First-principles data

We ran DFT-HSE06 on Bi incorporated on the Y sublattice (Bi_Y) in cubic yttrium(III) oxide (charge -1, spin 1/2, on the Y site with 6 O at a mean 2.28 Å, about C3 symmetry, nucleus: Y with 6 O at 2.19 to 2.38 Å, 3.56 Å from the atom with the most spin, mean of 3 alike) (remark: this charge is never the stable one; the isotropic part lacks core polarization) and found that its isotropic HFCC of ⁸⁹Y is 0.45 MHz and its ⁸⁹Y dipolar hyperfine coupling constant T (A∥ = A_iso + 2T) is -0.33 MHz.